First-principles data

monoclinic CGe2Sn2(010) surface (Cm, monoclinic), 3.9 Å film by PBEsol+D3(BJ) => valence band maximum below the vacuum level 4.5 eV
monoclinic zirconium titanate(001) surface (P2_1, monoclinic), 10.1 Å film by PBEsol => valence band maximum below the vacuum level 4.3 eV